{"compound": "pristine Mo(110)", "system": "TaCl5 adsorbed on a full inhibitor layer of butanethiol (bound by BuSH → C4H9S* + ½ H2; 5.9 per nm²), less one molecule per cell,, 1.54 nm² surface unit cell", "method": "rev-vdW-DF2//r2SCAN+rVV10", "remark": "not checked against measurements; its electronic state is in doubt; the adsorbed precursor is ionized, so this holds only at about one per cell", "molecular adsorption energy (negative if bound) [eV]": -0.63}